According to r2SCAN+rVV10, MgSiO₄H₂ [P2₁/c, #14] has a shear modulus of 137 GPa and a Young's modulus of 334 GPa.

According to LAK, ZnMg₂P₂ [P2/m, #10] has a density of 3.16 g/cm³.

According to r2SCAN+U+rVV10, Ni7O8 [P4/mmm] has a magnetic moment of 0.0 μB per atom.

At the GGA-PBE level, Pd₂MgEu [P6₃/mmc, #194] shows a formation energy of -0.7 eV per atom.